Calculated properties

Crystal, Functional, Remark, Shortest bond from adsorbate Mo to surface Mo [Å], Shortest bond from adsorbate I to surface Mo [Å], Mo-I bond length within the adsorbate [Å]
MoI adsorbed on Mo(110), rev-vdW-DF2, "some starts fell apart, so it may be short-lived", 2.38, 2.84, 3.35